DFT results

We ran TM on the (110) surface of Y2ZnIn in Fm-3m (10.3 Å film) (remark: doubtful) and found that its average DOS within approximately ±0.2 eV of the Fermi level is 0.938 states/eV per atom.

We ran SOGGA on trigonal Ti$_2$Rh$_3$Cu (10-10) in P-3m1, no. 164 (7.4 Å thick) and found that its average DOS within approximately ±0.2 eV of the Fermi level is 0.783 states/eV per atom.

We ran HSE06+D3(BJ) on a 2D sheet of monoclinic Hf$_4$NbS$_{10}$ in C2/m, no. 12 (1L nanosheet) and found that its average DOS within approximately ±0.2 eV of the Fermi level is 0.146 states/eV per atom.

When monoclinic Pd$_5$Se$_4$ (100) in P2$_1$/c, no. 14 (12.9 Å thick) is calculated with PBEsol, the average DOS within approximately ±0.2 eV of the Fermi level is 0.531 states/eV per atom.

We ran HSE06 on monoclinic V$_9$Ir (010) in C2/m, no. 12 (6.3 Å thick) and found that its average DOS within approximately ±0.2 eV of the Fermi level is 0.889 states/eV per atom.

We ran PBEsol on orthorhombic Ca$_2$Pt$_2$Cd (010) in Immm, no. 71 (8.7 Å thick) and found that its average DOS within approximately ±0.2 eV of the Fermi level is 0.400 states/eV per atom.

We ran HSE06 on tetragonal SrRh$_2$SiGe in P4/nmm, no. 129 (remark: doubtful) and found that its average DOS within approximately ±0.2 eV of the Fermi level is 0.415 states/eV per atom.

We ran LDA on rhombohedral Sc$_2$SbS (10-10) in R-3m, no. 166 (9.9 Å thick) and found that its average DOS within approximately ±0.2 eV of the Fermi level is 0.597 states/eV per atom.